RPBE predicts that the (111) surface of CrIr7 in Fm-3m has a hydrogen adsorption energy calculated with the RPBE functional of -0.49 eV, an oxygen adsorption energy calculated with the RPBE functional of 0.08 eV and a ΔE_H* − ΔE_O* (RPBE) of -0.57 eV.
RPBE gives the (111) facet of cubic Pt6PdLi in Fm-3m a hydrogen adsorption energy calculated with the RPBE functional of -0.46 eV, an oxygen adsorption energy calculated with the RPBE functional of 1.08 eV and a ΔE_H* − ΔE_O* (RPBE) of -1.55 eV.
RPBE gives the (100) facet of cubic NbZr3O in Pm-3m a hydrogen adsorption energy calculated with the RPBE functional of -0.742 eV.
RPBE gives the (100) facet of monoclinic Bi2Pd2Sr in P2_1/m (remark: relaxed again to a volume 8% larger than its try's) a hydrogen adsorption energy calculated with the RPBE functional of 0.08 eV.
RPBE predicts that the (01-1) facet of triclinic Ga29Mn6 in P-1 has a hydrogen adsorption energy calculated with the RPBE functional of -0.59 eV, a RPBE adsorption energy of OH of -0.46 eV and a RPBE adsorption energy of H relative to that of OH of -0.13 eV.
RPBE predicts that the (10-1) facet of monoclinic Ta2S3 in P2_1/m has a hydrogen adsorption energy calculated with the RPBE functional of 0.27 eV, a RPBE adsorption energy of OH of -0.38 eV and a RPBE adsorption energy of H relative to that of OH of 0.65 eV.
RPBE predicts that monoclinic GaPt3Pd6 in P2_1/m has a hydrogen adsorption energy calculated with the RPBE functional of -0.46 eV, a sulfur adsorption energy calculated with the RPBE functional of -1.591 eV and a ΔE_H* − ΔE_S* (RPBE) of 1.13 eV.
RPBE predicts that the (001) surface of La2Cu2Ga in Immm has a hydrogen adsorption energy calculated with the RPBE functional of -0.52 eV, a RPBE adsorption energy of OH of -2.04 eV and a RPBE adsorption energy of H relative to that of OH of 1.52 eV.
RPBE gives the (001) surface of Zn2VO4 in P4122 (slab: large) a hydrogen adsorption energy calculated with the RPBE functional of -0.20 eV.
RPBE gives the (110) surface of Ti4CoBi2 in I4/mcm a hydrogen adsorption energy calculated with the RPBE functional of -1.06 eV.
RPBE predicts that the (111) surface of Cu7Au in Fm-3m has a hydrogen adsorption energy calculated with the RPBE functional of -0.20 eV, a RPBE adsorption energy of OH of 0.26 eV and a RPBE adsorption energy of H relative to that of OH of -0.47 eV.
RPBE gives the (01-18) facet of rhombohedral Al3Ni4Mn in R-3m a hydrogen adsorption energy calculated with the RPBE functional of -0.51 eV, a sulfur adsorption energy calculated with the RPBE functional of -1.99 eV and a ΔE_H* − ΔE_S* (RPBE) of 1.48 eV.
RPBE gives the (001) facet of orthorhombic Mn6LaGe6 in Cmmm a hydrogen adsorption energy calculated with the RPBE functional of -0.44 eV, a nitrogen adsorption energy calculated with the RPBE functional of -0.79 eV and a ΔE_H* − ΔE_N* (RPBE) of 0.35 eV.
RPBE gives cubic Al2Mg3 in P4_132 a hydrogen adsorption energy calculated with the RPBE functional of -0.27 eV.
RPBE gives the (11-21) facet of hexagonal Ti2Ge in P-62m a hydrogen adsorption energy calculated with the RPBE functional of -1.22 eV, a nitrogen adsorption energy calculated with the RPBE functional of -2.91 eV and a ΔE_H* − ΔE_N* (RPBE) of 1.686 eV.
RPBE gives the (111) surface of MnCo7 in Fm-3m a hydrogen adsorption energy calculated with the RPBE functional of -0.49 eV, a nitrogen adsorption energy calculated with the RPBE functional of -0.50 eV and a ΔE_H* − ΔE_N* (RPBE) of 0.004 eV.
RPBE gives the (110) facet of orthorhombic Ru2GdB2 in Fddd (slab: large) a hydrogen adsorption energy calculated with the RPBE functional of -0.98 eV, a RPBE adsorption energy of CO of -2.344 eV and a RPBE adsorption energy of H relative to that of CO of 1.36 eV.
RPBE gives the (111) facet of cubic GaZnAu in F-43m (remark: relaxed again to a volume 8% larger than its try's) a hydrogen adsorption energy calculated with the RPBE functional of 0.23 eV.
RPBE gives the (111) surface of AuCu3-type UGe3 in Pm-3m a hydrogen adsorption energy calculated with the RPBE functional of 0.31 eV, a RPBE adsorption energy of OH of -1.09 eV and a RPBE adsorption energy of H relative to that of OH of 1.40 eV.
RPBE gives the (11-21) facet of hexagonal GaAg2 in P-62m (remark: relaxed again to a volume 10% larger than its try's) a hydrogen adsorption energy calculated with the RPBE functional of 0.42 eV, a RPBE adsorption energy of OH of 0.15 eV and a RPBE adsorption energy of H relative to that of OH of 0.27 eV.
RPBE gives the (101) surface of Ti3P-type La3Ge in P42/n a hydrogen adsorption energy calculated with the RPBE functional of -0.82 eV.
RPBE predicts that orthorhombic Pd2TbGe in Pnma has a hydrogen adsorption energy calculated with the RPBE functional of -0.297 eV.
RPBE predicts that the (001) facet of monoclinic MgBi2O4 in C2/m (remark: relaxed again to a volume 13% larger than its try's) has a hydrogen adsorption energy calculated with the RPBE functional of 0.84 eV.
RPBE predicts that orthorhombic InPdCa in Pnma has a hydrogen adsorption energy calculated with the RPBE functional of -0.18 eV.
RPBE gives the (0001) facet of rhombohedral Zn15Mg2Ca2 in R-3m (remark: relaxed again to a volume 9% larger than its try's) a hydrogen adsorption energy calculated with the RPBE functional of -0.04 eV.
RPBE gives the (001) facet of tetragonal TaHf4N4 in I4/m a hydrogen adsorption energy calculated with the RPBE functional of -0.335 eV.
RPBE predicts that the (10-10) surface of NdNi3Ga2 in P-62m has a hydrogen adsorption energy calculated with the RPBE functional of -0.22 eV.
RPBE gives the (012) surface of Fe3CoB4 in Pm a hydrogen adsorption energy calculated with the RPBE functional of -0.252 eV, a RPBE adsorption energy of CO of -1.32 eV and a RPBE adsorption energy of H relative to that of CO of 1.06 eV.
RPBE predicts that the (111) facet of cubic In3Np in Pm-3m has a hydrogen adsorption energy calculated with the RPBE functional of 0.14 eV.
RPBE gives the (131) facet of orthorhombic Sn2Zr in Fddd a hydrogen adsorption energy calculated with the RPBE functional of -0.24 eV, an oxygen adsorption energy calculated with the RPBE functional of -1.67 eV and a ΔE_H* − ΔE_O* (RPBE) of 1.43 eV.
RPBE predicts that the (010) facet of monoclinic Ta5ZrC5 in C2/m has a hydrogen adsorption energy calculated with the RPBE functional of -0.32 eV.
RPBE predicts that the (11-21) facet of C40 niobium disilicide in P6_222 has a hydrogen adsorption energy calculated with the RPBE functional of -0.03 eV.